DFT results

Formula	Symmetry	Method	Remark	Density of states within about 0.2 eV of the Fermi level [states/eV per atom]	Spin polarisation near the Fermi level [%]
F$_{2}$Fe$_{2}$OPb$_{2}$S$_{2}$	I4/mmm	r²SCAN+rVV10	doubtful: the run may have ended in a false, metastable or unconverged electronic or spin state	0.230	-99.89